Simulation summary

formula; theory; remark; result
one Sc atom on free-standing graphene with a six-atom hole (one ring) whose 6 rim atoms each carry one H; rev-vdW-DF2 on r2SCAN+rVV10 geometries; not checked against measurements; ΔE‡ for passage through the sheet, relative to the landing site 1.00 eV
Ni adatom on free-standing O-doped 1H-MoS2 monolayer (one upper-face S replaced by O); RPBE on r2SCAN+rVV10 geometries; not checked against measurements; "through-sheet diffusion barrier from above, starting at the landing site 3.98 eV; penetration barrier from below, relative to the landing site 4.50 eV"
single Mn atom on freestanding monolayer h-BN with a divacancy; rev-vdW-DF2 on r2SCAN+rVV10 geometries; "not checked against measurements; leaving the opening costs more"; ΔE‡ for passage through the sheet, relative to the landing site 0.08 eV
one Ir atom on free-standing pristine graphene; HSE06+rVV10 on r2SCAN+rVV10 geometries; not checked against measurements; ΔE‡ for passage through the sheet, relative to the landing site 7.74 eV